Task: estimate the PBEsol interface line-up with HSE06 oxide band edges result for HfN/HfO2/SiO2 (t_HfO2 = 2.2 nm, t_SiO2 = 0.7 nm, O plane with 3 C).
Answer: metal gate EWF 4.44 eV

Q: What does PBEsol interface lineup with HSE06 oxide band edges give for the ZrN/1.8 nm HfO2/0.7 nm SiO2 gate stack with 1 Zr in the cap plane, 3 N in the oxygen plane, 4 Hf in the contact plane and 4 C in the second plane?
A: The metal gate EWF is 4.05 eV.

Q: What does PBEsol interface line-up with HSE06 oxide band edges give for the HKMG stack (TaC gate, 2.5 nm HfO2 HK, 0.5 nm SiO2 IL, contact plane containing 1 Mo, O plane containing 3 N)?
A: The metal gate EWF is 4.24 eV.

Task: estimate the PBEsol interface line-up with HSE06 oxide band edges result for the MoC/HfO2 (2.8 nm)/SiO2 (0.7 nm) gate stack with 1 Al in the cap plane, 3 vacancies in the oxygen plane, 4 vacancies in the contact plane and 3 N in the second plane.
Answer: metal gate EWF 4.70 eV